Calculated properties

diamond-cubic germanium (Fd3̄m), Sb at a substitutional site paired with a monovacancy, at the measured lattice, charge -2, spin 1/2, about Cs symmetry, nucleus: Ge with 3 Ge at 2.48 to 2.53 Å, with the most spin, mean of 2 alike by HSE06 (remark: probably depends on the cell's size; the isotropic part lacks core polarization) => ⁷³Ge hyperfine principal value A1 (ordered by increasing magnitude) -146 MHz, ⁷³Ge hyperfine principal value A2 (ordered by magnitude) -147 MHz, largest-magnitude principal value of the ⁷³Ge hyperfine tensor -166 MHz